HfSiO4 in I41/amd, La on Hf's site next to Si on Hf's site, in its lowest form at each charge by DD-r2SCAN (remark: the pair may not be bound; not checked against measurements) → (2−/3−) CTL above the VBM 7.02 eV, pressure coefficient of ε(-2/-3) − EV 52 meV/GPa, shift per unit pressure of the (-2/-3) trap depth measured from the conduction band edge, EC − ET -27 meV/GPa
galena (PbS), point defect Cr_Pb by r2SCAN+rVV10 with HSE06 band edges (remark: spin-orbit coupling matters here, and is left out; less sure for a partly filled d or f shell; this method missed its lab check) → (1+/0) CTL above the VBM 0.57 eV, donor ionization energy (1+/0) 0.23 eV